First-principles data

compound	case	method	remark	highest harmonic frequency from the guest-only partial Hessian [cm^-1]	harmonic vibrational frequency of the guest's 2nd highest mode with the glass atoms frozen [cm^-1]
amorphous SiO2 structure of typical density obtained via bond-switching moves	one Kr atom, at one cell's bottleneck, in a ring of 10 Si and 10 O atoms, centred 2.59 Å from the nearest atom of the undisturbed glass, closest contact Kr to O 2.85 Å, at the transition state	r2SCAN+rVV10	the glass is a bond-switching model	150	100